DFT results

GGA-PBEsol run on In4NP3 (R3m), (11-20) facet, film 6.1 angstroms in thickness finished: ionization energy = 4.96 eV
HSE06@PBE run on low cristobalite (silicon(IV) oxide), (001) facet, film 8.8 angstroms in thickness finished: ionization energy = 9.45 eV; vs lab value: SiO2 (amorphous): ionisation energy 9.4 eV
r²SCAN run on InGa2Sb3 (I-4m2), (100) surface, 4.4 Å film finished: ionization energy = 4.93 eV
r2SCAN+D3(BJ) run on LiOH (P4/nmm), sheet, 3 layers finished: ionization energy = 5.25 eV
HSE06@PBE run on disodium selenide (Na2Se), (110)-cut slab, thickness ~10 Å, Li replacing the outermost Na atoms finished: ionization energy = 5.91 eV
GGA-PBEsol run on PbSnSSe (R3m), (11-20) facet, film 10.5 angstroms in thickness finished: ionization energy = 4.33 eV
rSCAN run on ScIn3Te4, (100)-cut slab, thickness ~8 Å, Se replacing the outermost Te atoms finished: ionization energy = 5.69 eV
GGA-PBE run on sodium cuprate(III) (NaCuO2) (C2/m), (010) facet, film 6.9 angstroms in thickness finished: ionization energy = 4.14 eV
LDA run on PbBrI (R3m), two-dimensional crystal, 2 monolayers (remark: doubtful) finished: ionization energy = 6.23 eV
GGA-PBEsol run on InGaAlN3 (P3m1), (11-20) facet, film 4.9 angstroms in thickness finished: ionization energy = 5.19 eV
r²SCAN run on MgCd2Zn3O6, (10-10)-cut slab, ~10 Å slab cut parallel to {11-20} of the hexagonal parent structure, with Ge occupying the outermost Cd sites finished: ionization energy = 5.90 eV
HSE06@PBE run on wurtzite gallium(III) antimonide, (11-20) facet, film 10.8 angstroms in thickness finished: ionization energy = 4.95 eV; vs lab value: GaSb (F-43m): ionisation energy 4.76 eV
LDA run on AlBN2, sheet finished: ionization energy = 5.49 eV
r2SCAN+rVV10 run on HfZrPtS6, sheet finished: ionization energy = 6.66 eV
HSE03 run on hafnium(IV) oxide (HfO2) (P4_2/nmc), (100) facet, film 5.4 angstroms in thickness finished: ionization energy = 5.36 eV
PBE+D3(BJ) run on MoTe4Br (P-1), two-dimensional crystal, 2 monolayers finished: ionization energy = 4.88 eV
r2SCAN+D4 run on InSb3Se2Te4 (Pm), two-dimensional crystal, 1L (remark: doubtful) finished: ionization energy = 4.89 eV
r²SCAN run on ferroelectric lithium metaniobate, (11-20) facet, film 7.7 angstroms in thickness finished: ionization energy = 7.50 eV
LDA run on MgSnSSe (R3m), (11-20) facet, film 3.9 angstroms in thickness finished: ionization energy = 5.42 eV
HSE06@PBE run on Al3PAs2 (Imm2), (010) surface, 12.0 Å film finished: ionization energy = 5.83 eV
r2SCAN+rVV10 run on ordered In0.6Al0.4As (R3m), (11-20) facet, film 6.3 angstroms in thickness finished: ionization energy = 5.37 eV
r2SCAN+rVV10 run on O3-type sodium cobalt oxide, (11-20) facet, film 5.8 angstroms in thickness finished: ionization energy = 3.69 eV
r2SCAN+rVV10 run on TaNSe (P2_1/c), (001) facet, film 11.2 angstroms in thickness finished: ionization energy = 5.84 eV
r²SCAN run on Sc3InAlN5 (Cm), (010) facet, film 6.7 angstroms in thickness finished: ionization energy = 4.19 eV
LDA run on CdSb (Pbca), (010) surface, 8.2 Å film finished: ionization energy = 4.68 eV
GGA-PBE run on trilithium bismuthide (Li3Bi) (P6_3/mmc), (0001) facet, film 4.2 angstroms in thickness finished: ionization energy = 2.95 eV; vs lab value: Li3Bi (Fm-3m): ionisation energy 3.6 eV (photoemissive threshold)
GGA-PBEsol run on ordered In0.5Ga0.5S (R3m), two-dimensional crystal, 3 monolayers (remark: doubtful) finished: ionization energy = 6.25 eV
RPBE run on In3Ga2P3As2 (Imm2), (100) facet, film 8.3 angstroms in thickness finished: ionization energy = 4.88 eV
HSE06@PBE run on NbReS4, Ta dopant on a Nb site (TaNb) in a sheet, dopant: Ta, 16.7% finished: ionization energy = 6.04 eV
r²SCAN run on CoSBr (Pmmn), two-dimensional crystal, 2 monolayers finished: ionization energy = 5.96 eV
HSE06@PBE run on sodium nitrite (NaNO2) (Imm2), (010) facet, film 8.2 angstroms in thickness finished: ionization energy = 7.49 eV
HSE06@PBE run on ordered GaTe0.5Se0.5 (R3m), two-dimensional crystal, 1L (remark: doubtful) finished: ionization energy = 5.44 eV